First-principles data

LuB2C [Pbam] by DFT-HSE06 → computed band gap 0.00 eV
Sc6Bi2SbSe3 [C2/m] by DFT-r2SCAN → computed band gap 0.00 eV
SrAg2Zn2 [P4/nmm] by optB88-vdW → computed band gap 0.00 eV
Mn6Co5Ga [Cmmm] by PBEsol+DMFT → computed band gap 0.00 eV
Cs2KMoBr6 [Fm-3m] by DFT-PBEsol → computed band gap 1.30 eV
NbW2Mo3 [Cmmm], (010) face, t_film = 19.0 Å by HISS → computed band gap 0.00 eV
NbCoTe2 [Cmce], sheet, 1 layer by HSE06+D3(BJ) → computed band gap 0.00 eV
MgCdZn2Te4 [P3m1], (11-20) face, t_film = 4.4 Å by DFT-r2SCAN → computed band gap 3.05 eV
AgP2VS6 [P2/c], sheet, 1 layer by HSE06+D3(BJ) (remark: not the ground state) → computed band gap 1.64 eV
Mo2RuNi, slab cut parallel to the (100) plane, ~8 Å thick ({110} of the parent tetragonal lattice), outermost Ni replaced by Cu by DFT-HSE06 → computed band gap 0.00 eV
Nb6Ta4MoTi [Imm2] by DFT-r2SCAN → computed band gap 0.00 eV
Co4Pd2PtMn2 [C2/m] by DFT-HSE06 → computed band gap 0.00 eV
NbPt3Al2 [P4/mmm], (101) face, t_film = 8.2 Å by DFT-r2SCAN → computed band gap 0.00 eV
MoSi2-type Au2Al, (101) face, t_film = 15.6 Å by DFT (LDA) → computed band gap 0.00 eV; vs experiment: bulk Au2Al (phase not stated): band gap = 0 eV (metallic, no gap)
Pd2PtAl [P4/mmm] by DFT-HSE06 → computed band gap 0.00 eV
TaCrN [P31m], (10-10) face, t_film = 17.5 Å by DFT-HSE06 → computed band gap 0.00 eV
TiMo2S5Se [Cm], two-dimensional crystal, 1-layer-thick film by HISS → computed band gap 0.77 eV
CaIn2Ga2 [I4/mmm] by HISS → computed band gap 0.00 eV
V2WRh [P4/mmm], (110) face, t_film = 4.3 Å by DFT-HSE06 → computed band gap 0.00 eV
D019 Ti3Al by MS1 → computed band gap 0.00 eV; vs experiment: band gap = 0 eV (metallic, no gap)
MgScNiCu [F-43m], (110) face, t_film = 4.4 Å by DFT-HSE06 → computed band gap 0.00 eV
In3P2Sb [Cm] by GW (G0W0@r²SCAN) → computed band gap 0.41 eV
Sc5AgSeS7 [R3m] by DFT-HSE06 → computed band gap 2.47 eV
NiAgCu5 [R3m], (11-20) face, t_film = 5.2 Å by DFT-r2SCAN → computed band gap 0.00 eV
Ti3VPd8 [C2/m] by DFT-HSE06 → computed band gap 0.00 eV
Sc2RhZn [Fm-3m], (110) face, t_film = 6.9 Å by DFT-PBEsol → computed band gap 0.00 eV
BaCaS2 [P6_3/mmc] by HISS → computed band gap 3.39 eV
NbRu2Al [P4/mmm], (110) face, t_film = 8.7 Å by DFT-PBEsol → computed band gap 0.00 eV
Ca2CrN3 [P-1], (100) surface, 14.1 Å film by optB86b-vdW → computed band gap 0.64 eV
MgI2 [P3m1], sheet, 4 layers by r²SCAN+D3(BJ) → computed band gap 4.14 eV
BaAlSiF [P4/nmm], (100) face, t_film = 4.2 Å by HISS → computed band gap 1.24 eV
CaLa2Te3 [P-3m1], (10-10) face, t_film = 15.5 Å by BLYP → computed band gap 0.00 eV